Calculated properties

a-SiO₂ surface, F surface density 4.1 nm⁻², etch step (*O)3SiF + H(g) → (*O)2SiHF + *O• (H• breaking the Si-O back bond, from the Si side), initial Si site coordination: 1 F at 1.56 Å + 3 O at 1.61/1.62/1.63 Å, A_cell = 1.45 nm² by HSE06-D3(BJ)//r2SCAN+rVV10 with a CCSD(T) cluster correction (remark: this method missed its lab check on barriers; one patch of a glass that a learned potential made; one site of one small amorphous model; semilocal DFT tends to lower or remove radicals' barriers; the surface is metastable, as it has a lower form) → activation energy from the adsorbed state 2.98 eV, transition-state energy relative to the separated reactants 2.96 eV, reverse activation barrier, Ea,rev 1.83 eV, overall barrier height, max(Ej − Ei) for state j after state i 2.98 eV
a-InZnO (In:Zn = 2:1), In atom (bonded to 6 O; 3.85 Å from the defect) at an O vacancy holding one H (charge -1; as H on metal; the missing O was bonded to 2 In and 1 Zn; nearest metals In at 1.4 Å, In at 2.0 Å, Zn at 3.1 Å, Zn at 3.2 Å and In at 3.7 Å) by DFT-r2SCAN (remark: not checked against measurements; a learned potential made the glass; metals trap two of the electrons, and in HSE06 such forms are almost never as stable as charge +1; includes a lasting rearrangement of the glass; without the cell's charged background, about 0.2 eV higher per unit of positive charge; with the core hole its sign may differ) → In 1s binding energy shift in the initial-state approximation, relative to the In mean in the pristine film -0.18 eV, initial-state In 1s core-level shift (CLS) from the same atom's binding energy in the pristine structure 0.16 eV
gaseous BCl3(OH2), name: aquatrichloroboron by binary-encounter-Bethe (BEB) theory on G0W0 levels//ωB97X-D3(BJ) (remark: not checked against measurements) → electron-impact ionization rate constant (Maxwellian EEDF, Te = 2 eV) 2.8e-16 m³/s, electron-impact ionization rate constant (Maxwellian EEDF, Te = 3 eV) 2.7e-15 m³/s, electron-impact ionization rate constant (Maxwellian EEDF, Te = 5 eV) 1.9e-14 m³/s, electron-impact ionization rate constant (Maxwellian EEDF, Te = 10 eV) 1e-13 m³/s
β-Si₃N₄(0001) (6.0 NH₂/nm², 6.0 NH/nm²), Cl atom (in Cl4H5HfN3Ta; bonded to Ta; Cl-Ta 2.40 Å) of the adsorbed product of the step Hf-N-H* + TaCl5 → Hf-N-TaCl4* + HCl (earlier: HfCl4 binds at N-H and loses Cl as HCl, then NH3 replaces the grafted group's Cl with NH2, releasing HCl (three times)), areal coverage of 0.67 per square nanometer by HSE06 ΔSCF on r2SCAN+rVV10 geometries (remark: not checked against measurements; the product may have lower forms) → core-level Cl 2p3/2 binding-energy shift relative to Cl bonded to Ta in gaseous TaCl₅, a mean over 5 such atoms -4.74 eV
WZ Zn₀.₆₇Mg₀.₃₃O(0001) between Mo-terminated MoN(0001) plates with no voltage across them, 8 cation planes thick, ordered alloy with zigzag chains of the rarer cation, NiAs-type MoN strained to fit the film, single domain, planes counted from the interface that the polarization points away from by r2SCAN+rVV10 (remark: not checked against measurements; an interface reacted) → LDOS at EF (cation plane 7) 0.019 per eV per cation, LDOS at EF (cation plane 8) 0.045 per eV per cation
a Si dangling bond (backed by two O and one Ge) near the interface of SiO2 on Ge(001), 1.1 Å into the amorphous SiO2 from interface 2, total charge 0, reaction: Si• + H2 → Si-H + H by r2SCAN + transition-state theory with a kT/h prefactor (remark: one path at one site in one model; the bonds that change differ from those named; the released atom ends up bonded, not free; an end point may not be fully relaxed; the path dips below its start; the same calculation in HSE06 missed its lab check) → log10 of the ZPE-corrected forward rate constant in s⁻¹ at 125 °C -6.6, log10 of the ZPE-corrected forward rate constant in s⁻¹ at 400 °C 1.6
monoclinic zirconium oxide, fluorine–niobium complex (Fᵢ–Nb_Zr), charge -1, spin 1/2, about C1 symmetry, nucleus: Zr with 7 O at 2.04 to 2.30 Å, 3.8 Å from the atom with the most spin by PBEsol on HSE06 geometries (remark: hardly checked against measurements for such a metal; the isotropic part lacks core polarization) → ⁹¹Zr anisotropic hyperfine coupling constant b (A∥ = a + 2b) -1.28 MHz
amorphous Si2N2O with 1.7 NH2, 3.4 OH and 3.4 NH per nm², etch step (*NH)(*O)SiF2 + HCl(g) → (*NH)SiClF2 + *OH (HCl breaking the Si-O back bond; once the site has reacted with 1 HF), at the Si that starts bonded to F at 1.58, F at 1.60, O at 1.62 and N at 1.68 Å, whose 1.62 Å bond breaks, 1.18 nm² cell by HSE06-D3(BJ)//r2SCAN+rVV10 (remark: r2SCAN+rVV10 missed its lab check on barriers; a higher saddle may lie on the way; its edge-sharing tetrahedra may be unusually reactive; one patch of a glass that a learned potential made; one site of one small amorphous model; the saddle covers only a later part of the step; the surface is metastable, as it has a lower form) → transition-state energy relative to the separated reactants 1.07 eV
titanium disilicide (No. 70), vanadium substituting for titanium by RPBE on r2SCAN geometries (remark: not checked against measurements) → dissolution energy of V with elemental bulk V and Ti as reference states 0.28 eV
aqueous [Co(C2HO4)(H2O)5]²⁺, octahedral, singlet, ligand bound by 1 carboxyl O, protonated at carboxyl O; ligand, in any protonation state: oxalate by ωB97M-V/SMD//B3LYP-D4 with no outer waters → Co partial atomic charge (IAO) 1.51 e, IAO charge of oxalate -0.57 e, mean IAO partial charge on the H₂O ligands 0.21 e, intrinsic atomic orbital (IAO) charge of the most positive hydrogen 0.457 e
clean germanium (100) surface with p(2×2) dimer buckling, band of the antisymmetric deformation of CH3 bonded to N (4 modes per cell) at the reacting site after the step SiMe3(NMe2) → SiMe3* + NMe2*, slab model with a cell area of 1.3 nm² by DFT-PBEsol (remark: not checked against measurements; the product may have lower forms; rough, from few k-points) → in-plane infrared intensity Ix + Iy per cell 300 km/mol
4H-carborundum (No. 186), hydrogen–vacancy complex (Hᵢ–V_Si), energetically preferred configuration in each charge state by DFT-HSE06 (remark: the spin is unsure; its two charges lie on unlike sites or axes; not checked against measurements) → (-1/-2) charge transition level above the VBM at -1.5% hydrostatic volume change 2.317 eV, (-1/-2) charge transition level above the VBM at +1.5% hydrostatic volume change 2.274 eV, (-1/-2) charge transition level above the VBM at -2% biaxial strain in the (001) plane 2.302 eV, (-1/-2) charge transition level above the VBM at +2% biaxial strain in the (001) plane 2.121 eV, ε(-1/-2) − E_VBM for the lowest-energy orientation under [100] uniaxial stress at -1% strain 2.225 eV, ε(-1/-2) − E_VBM for the lowest-energy orientation under [100] uniaxial stress at +1% strain 2.230 eV
Ga₂O₃ in the amorphous state, Ga atom (bonded to 4 O; 3.05 Å from the defect) at an O vacancy holding one H (charge -1; as H on metal; the missing O was bonded to 3 Ga; nearest metals Ga at 1.9 Å, Ga at 2.0 Å, Ga at 2.2 Å, Ga at 3.0 Å and Ga at 3.2 Å) by HSE06 on r2SCAN geometries (remark: such values missed their lab check; a learned potential made the glass; metals trap two of the electrons) → ⁷¹Ga NMR quadrupolar coupling parameter C_Q -20.6 MHz
a-GaZnO (Ga:Zn = 5:1), O atom (of a hydroxyl; neighbours Ga at 1.91 Å (which has 4 O), Zn at 1.98 Å (4 O), Zn at 2.24 Å (5 O); H at 1.005 Å; 1.01 Å from the defect) at an O vacancy holding two H (charge +2; as one H on metal and a hydroxyl; the missing O was bonded to 3 Ga; nearest metals Ga at 1.8 Å, Ga at 1.8 Å, Ga at 2.5 Å, Ga at 3.3 Å and Ga at 3.4 Å) by r2SCAN ΔSCF (remark: a learned potential made the glass; without the cell's charged background, about 0.2 eV higher per unit of positive charge) → O 1s core-level binding energy shift relative to the O average in the defect-free film 1.31 eV
reaction Ru(CH2CHCHCH2)(PhEt)(g) + 4 CH3OH(g) → Ru(s) + 6 C2H4(g) + 4 HCHO(g), PhEt: ethylbenzene by rev-vdW-DF2 (remark: this method missed its lab check, putting depositions too far uphill) → electronic reaction energy ΔEr 5.70 eV, free energy of reaction, ΔGr, at 200 °C and a partial pressure of 1 bar for each gas 1.09 eV, free energy of reaction, ΔGr, at 300 °C and a partial pressure of 1 bar for each gas 0.28 eV, free energy of reaction, ΔGr, at 400 °C and a partial pressure of 1 bar for each gas -0.53 eV
the reactant complex of the gas-phase ligand exchange WH3F3 + BH3 → WH4F2 + BH2F, singlet by ωB97X-D3(BJ) → entropy with respect to the infinitely separated reactants (298 K, 1 bar) -148.7 J/(mol K), W–B distance for the extra bond between the two reactants 2.40 Å, Mayer bond index of the additional W–B bond joining the two reactants 0.43, H–B distance for the extra bond between the two reactants 1.37 Å, Mayer bond index of the additional H–B bond joining the two reactants 0.41, total Hirshfeld charge of the reactant 1 fragment 0.17 e
orthorhombic antipolar HfO₂ (space group No. 61, Pbca) containing yttrium on 6.25% and molybdenum on 3.12% of its cation sites, unstressed, disorder represented by a single Hf₂₉Y₂MoO₆₄ quasirandom cell by DFT-PBEsol (remark: not checked against measurements) → energy relative to the polar orthorhombic Pca2_1 phase -15.7 meV per formula unit
bare tetragonal SrTiO3(001), SrO-ended, ordered monolayer of the thiol C6H6S (R-SH → RS* + H*, R = phenyl, H* on a surface anion), 4.95 molecules per nm², 3 per cell by optB88-vdW on rev-vdW-DF2 geometries (remark: not checked against measurements; protons moved, so the layer isn't quite the equation's product) → ΔE_rxn per molecule (vs uncoated surface + gas, negative if favourable) -1.66 eV
5-atom Mg cluster on the bare MgO(100) surface, not reacted with the substrate by r2SCAN+rVV10 (remark: this method missed its lab check; a larger cell may hold a lower, longer shape) → heaped or upright form energy, taken relative to the flat-lying form 0.02 eV
[La(C₂O₄)₂(H₂O)₄]⁻(aq), dodecahedral, singlet, ligand bound by 4 carboxyl O; ligand, in any protonation state: oxalate by ωB97M-V/SMD//B3LYP-D4 with no outer waters → HOMO energy -9.499 eV, LUMO energy (may be a diffuse state) 0.472 eV, continuum solvation free energy ΔG_solv -654.1 kJ mol⁻¹, dipole moment about the center of mass 37.61 D
adsorbate-free wurtzite-structure ZnO(10-10), ordered monolayer of the thiol C11H25NS (R-SH → RS* + H*, R = 11-aminoundecyl, H* on a surface anion) by rev-vdW-DF2 (remark: not checked against measurements; a small difference, which magnifies errors) → reaction energy per additional molecule as coverage goes from 2.98 to 3.98 nm⁻² (negative if favourable) -2.5 eV, reaction energy per additional molecule as coverage goes from 3.98 to 4.47 nm⁻² (negative if favourable) -2.5 eV
CH₃OH(ads) → CH₃(ads) + OH(ads) on mixed-terminated (Si/Ti) Ti₅Si₃(0001) by RPBE//rev-vdW-DF2 (remark: not checked against measurements; the program warned about an electronic state) → surface reaction energy ΔE, each adsorbate in its own cell -2.67 eV
cleavage of the Si-C bond of Si(OH)₃-C₆H₅ by water in aqueous solution, with Si(OH)₃-C₆H₅ as a cluster model of a low-k film as made or after a plasma, direct mechanism in pure water, no adduct, 3 extra explicit H2O by ωB97M-V/SMD//B3LYP-D4 (remark: this method missed its lab check) → relative Gibbs energy of the pre-reactive complex (25 °C, separated reactants as zero) 7.0 kJ mol⁻¹, transition-state Gibbs free energy relative to separated reactants, Si-O formation, Si-C cleavage and 4 H transfers at 25 °C 165.6 kJ mol⁻¹, relative Gibbs energy of the post-reaction complex (25 °C, separated reactants as zero) -82.7 kJ mol⁻¹
a-InGaO (In:Ga = 1:2), O atom (bonded to 1 In and 2 Ga; 3.56 Å from the defect) at an O vacancy holding one H (charge -1; as H on metal; the missing O was bonded to 1 In and 2 Ga; nearest metals Ga at 1.6 Å, In at 1.7 Å, Ga at 2.1 Å, Ga at 3.2 Å and Ga at 3.8 Å) by HSE06 on r2SCAN geometries (remark: such values missed their lab check; a learned potential made the glass; metals trap two of the electrons, and in HSE06 such forms are almost never as stable as charge +1) → NQCC C_Q for ¹⁷O 5.22 MHz